compound & space group & method & remark & result & observed \\
\hline
Zr2Sn & P4/nmm & optPBE-vdW & - & volume 23.2 Å3/atom & - \\
KHF & #12 & GGA-PBEsol & - & volume 17.1 Å3/atom & - \\
Co2MnSn & #225 & HSE12s & - & density of electronic states g(E) within roughly 0.2 eV on either side of the Fermi level 0.263 states/eV per atom; degree of spin polarisation around E_F -37.98 %; maximum atom-resolved spin moment 4.400 Bohr magnetons & ordered moment = 3.6 μB (L2_1, for Mn) \\
ZrAl2Ge & I4/mmm & r²SCAN & - & electron-phonon resistivity at 300 K 27.0 μΩ cm & - \\
Au5Pd & #155 & SevenNet-l3i5 (machine-learned potential) & - & lowest zone-center optical phonon frequency (negative if imaginary) 38.58 cm⁻¹ & - \\
MoIr5 & #65 & HSE & without LO-TO splitting & highest optical phonon frequency at Γ 238 cm⁻¹ & - \\
Rb5NaO2Te & P4/mmm & GGA-PBEsol & doubtful & static ε_r 8.4 & - \\
WTiSi2C4 & #156 & GGA-PBEsol & doubtful: the cell is unstable against strain in DFT & C11 373.9 GPa; C12 130.8 GPa; C13 125.5 GPa; C33 407.6 GPa; C44 -17.12 GPa & - \\